## Ge5 Si1 (space group Cm)
DFT-PBE results
calculated HOMO-LUMO gap: 0.148 eV

## Ag1 Cu1 In4 (space group I422), (100) facet, 13.8 Å thick
DFT-PBE results
average nearest-neighbor distance: 2.809 angstrom
slab thickness between the outermost nuclei: 12.51 angstrom
shortest interatomic distance: 2.744 angstrom

## A15 Zr$_{3}$Hg, $\mathrm{Zr_{Hg}}^{×}$ center, 32 atoms/cell
DFT-PBEsol results
D(E) averaged from about 0.4 eV below to about 0.4 eV above E$_{F}$: 0.983 states/eV per atom

## In2TeSe (space group P63mc), sheet, 2 layers
r2SCAN+D3(BJ) results
average nearest-neighbor distance: 2.741 angstrom
vertical distance between the top and bottom atoms: 14.16 angstrom
average layer-to-layer distance: 8.729 angstrom

## Pd1 Pt1 Se2 Te2 (space group Pm), $\mathrm{I_{Te}}$ center (next to 2 Pd and 1 Pt), site fraction 1/8
DFT-PBE results
D(E) averaged from about 0.4 eV below to about 0.4 eV above E$_{F}$: 0.399 states/eV per atom

## TaNbC2 (space group P-6m2), (11-20) surface, 3.7 Å film
DFT-PBEsol results
D(E) averaged from about 0.2 eV below to about 0.2 eV above E$_{F}$: 0.318 states/eV per atom

## orthorhombic PtSi (space group Pnma), (010) surface, 3.6 Å film
AM05 results
WF: 5.05 eV
experiment: PtSi (Pnma): work function 5.4 eV (300 K)

## NbW2S5Se (space group Cm), sheet, 1 layer
PBE+D3(BJ) results
D(E) averaged from about 0.2 eV below to about 0.2 eV above E$_{F}$: 0.414 states/eV per atom